Simulation summary

formula, symmetry, case, theory, remark, theoretical band gap [eV]
In5BN6, "P3m1, no. 156", -, r²SCAN, doubtful: the gap is so narrow that the bands may be crossed or inverted, 0.10
Ba2SrTi3O9, Cmmm, -, AM05, -, 1.72
In2Al5P2As5, "R3m, no. 160", constrained to the Ga2Al5P2As5 lattice, GGA-PBEsol, -, 0.54
ScBa2BiO6, "Fm-3m, no. 225", "P4/mmm-type order, 100% pairs of dissimilar atoms", HSEsol, -, 3.34
Ga2CS, "R3m, no. 160", -2% uniaxial strain parallel to [0001], HSE06@PBE, -, 1.80
SrLa2TiO6, "R32, no. 155", -, GGA-PBEsol, -, 2.23
SnZnO2, "P3m1, no. 156", -, LDA, doubtful: the gap is so narrow that the bands may be crossed or inverted, 0.07
In3GaN4, "P63mc, no. 186", -, r²SCAN, -, 0.33